| Crystal | Symmetry | Functional | Remark | Energy of mixing from CuNbO3 and AgNbO3 in the P21/c structure [meV/atom] |
|---|---|---|---|---|
| CuAgNb2O6 | No. 4 | SG4 | doubtful: it includes the strain energy of another functional's geometry | 20.84 |
| CuAg3Nb4O12 | No. 1 | DFT (PBEsol) | - | 14.81 |